{"compound": "V4Pd2AlBi", "space_group": "Cm", "method": "PET-OMat-S (machine-learned potential)", "remark": "without LO-TO splitting", "top zone-centre optical mode [cm-1]": 302}
{"compound": "Cd3S3O10", "space_group": "P21, monoclinic", "method": "MACE-MPA-0+D3(BJ) (machine-learned potential)", "heat of formation [eV atom⁻¹]": -1.49}